Mg2Cd2HgTe5 (space group C2), neutral Te vacancy (next to 2 Cd and 2 Mg), 30-atom cell
functional: AK13
computed widest DOS gap near the Fermi level E_F: 2.077 eV
computed gap between the highest occupied and lowest unoccupied levels: 2.077 eV

tetragonal Co3Pt5 (space group #123)
functional: GGA-PBEsol
remark: without LO-TO splitting
highest Γ-point phonon frequency: 264 1/cm

monoclinic Ca2MgHg3O6 (space group #12)
functional: r²SCAN
atomic volume: 15.8 Å³ per atom

cubic Cs2KIrH6 (space group #225)
functional: PET-MAD-S 1.6 (machine-learned potential)
longitudinal acoustic velocity (polycrystalline average): 2.963 km s⁻¹
v_t (polycrystal): 1.709 km s⁻¹
Θ_D (elastic): 217.3 K